Q: What does B2GP-PLYP-D3(BJ)//ωB97X-D3(BJ) give for the gas-phase dissociative ionization e⁻ + nBuOH → nPr⁺ (rearranged) + CH2OH + 2 e⁻ (parent molecule: 1-butanol) (remark: this method's mean absolute error is over its lab check's limit)?
A: The thermodynamic energy threshold E_thr at 0 K is 10.71 eV.

Task: estimate the PBE0-D3(BJ)//ωB97X-D3(BJ) result for the gas-phase ion-pair formation e⁻ + ZnH(OSiMe3) → Zn(OSiMe3)⁺ (rearranged) + H⁻ + e⁻ (remark: not checked against measurements).
Answer: thermodynamic energy threshold E_thr at 0 K 8.87 eV